Simulation summary

Crystal, Case, Functional, Remark, Result
β-Si3N4(0001) with 6.0 NH2 and 6.0 NH per nm², "surface N atom (bonded to H and Si, and to Si of the adsorbate; donating an H bond to N; level with the adsorbate-free surface's top heavy atom) beside the adsorbed product of the step N-Si(SiCl3)Cl2* + NH3 → N-Si(SiCl3)Cl(NH2)* + HCl (earlier: Si2Cl6 binds at N-H and loses Cl as HCl; SiCl3 = trichlorosilyl), coverage 0.67 per nm²", r²SCAN+rVV10, the product may have lower forms, interatomic distance between bonded N and H atoms 1.03 angstrom; interatomic distance between bonded N and Si atoms 1.75 angstrom; d(N–Si_ads) 1.69 angstrom; H···N distance as donor D in D–H···N 1.92 angstrom
OH-terminated amorphous HfO2 (6.7 OH nm⁻²), "N atom (bonded to H, C and N) of intact adsorbed 1,2,4-triazole, coverage 0.84 × 10¹⁴ cm⁻²", r²SCAN+rVV10, "one small patch, and a learned potential made the glass", interatomic distance between bonded N and H atoms 1.02 angstrom; interatomic distance between bonded N and C atoms 1.34 angstrom; length of the N–N bond 1.35 angstrom; vertical position with respect to the top non-H surface atom prior to adsorption -1.2 angstrom
"hydroxylated α-Al2O3(0001), with 15.3 bridging OH per nm²", "N atom (in C4H12NSi; bonded to H, C and Si; accepting an H bond from O) of the adsorbed product of the step O-H* + SiH2(NHtBu)2 → O-SiH2(NHtBu)* + tBuNH2, coverage 0.73 per nm²", r²SCAN+rVV10, the product may have lower forms, interatomic distance between bonded N and H atoms 1.02 angstrom; interatomic distance between bonded N and C atoms 1.47 angstrom; interatomic distance between bonded N and Si atoms 1.73 angstrom; r(H···A) as hydrogen-bond acceptor from O–H 1.76 angstrom; vertical position with respect to the top non-H surface atom prior to adsorption 2.4 angstrom
"AlN(10-10) with coadsorbed NH2 and H, one on each first-layer Al and N atom, respectively", "surface N atom (bonded to H and Al, and to Si of the adsorbate; accepting an H bond from N, donating an H bond to N; 0.1 Å above the adsorbate-free surface's top heavy atom) beside the adsorbed product of the step N-H* + SiMe3(NMe2) → N-SiMe3* + HNMe2, coverage 1.08 × 10¹⁴ cm⁻²", r²SCAN+rVV10, the product may have lower forms, interatomic distance between bonded N and H atoms 1.02 angstrom; interatomic distance between bonded N and Al atoms 1.84 angstrom; d(N–Si_ads) 1.73 angstrom; r(H···A) as hydrogen-bond acceptor from N–H 2.30 angstrom; H···N distance as donor D in D–H···N 2.33 angstrom